DFT (PBEsol) predicts that Sr4Pb4Si3Ge (space group Pm) has a density of states within about 0.4 eV of the Fermi level of 0.541 states/eV per atom.
DFT (PBEsol) predicts that a (010) surface slab of titanium monosilicide (approx. thickness 8 Å, Ta instead of the outermost Ti) has a computed band gap of 0.00 eV.
HISS predicts that neutral interstitial O in Ti6In2N (space group P-3m1) (27-atom simulation cell) has a density of states within about 0.4 eV of the Fermi level of 0.629 states/eV per atom.
DFT (r2SCAN) gives a Ti-for-vanadium substitution in a sheet of V2CdBr6 (substituted fraction x = 1/10) a net spin moment of the cell of 29 μB and a largest spin moment on one atom of 2.714 μB.
TASK predicts that a (11-20)-oriented surface of RbCdIrCl6 (space group P312) (13.0-Å-thick slab) has an electron affinity of 4.78 eV.
r²SCAN+D3(BJ) predicts that ordered TaSe1.75S0.25 (space group Pm) has a computed band gap of 0.00 eV.
r²SCAN+D3(BJ)-ATM gives a neutral W-on-Mo antisite in TaVW4Mo2 (space group P-4m2) (32-atom simulation cell) a density of states within about 0.4 eV of the Fermi level of 0.426 states/eV per atom.
OFR2 gives neutral interstitial H in Ti4MoC4N (space group R-3m) (40-atom simulation cell) a density of states within about 0.4 eV of the Fermi level of 0.288 states/eV per atom.
DFT (PBEsol) predicts that SrCuO4 (space group P-1) (remark: doubtful: it relaxed to a cell whose proportions differ from the given one's by over 8%) has a computed band gap of 0.75 eV.
DFT (PBEsol) predicts that a neutral missing Sn atom (4-fold site) in tin sesquiselenide (space group Cc) (supercell of 30 atoms, under selenium-rich conditions) has a defect formation energy of 0.62 eV.
hybrid DFT (HSE06) predicts that a Sb-for-Ge substitution in Fe6BGe2 (space group P-62m) (substituted fraction x = 1/6) (remark: doubtful: it includes the strain energy of another functional's geometry) has a substitution energy of 1.20 eV.
DFT (r2SCAN) predicts that an Al-for-Zn substitution (site 3 of 6) in Mg2Zn6S5Se3 (space group P3m1) (substituted fraction x = 1/18) has a substitution energy of 1.26 eV.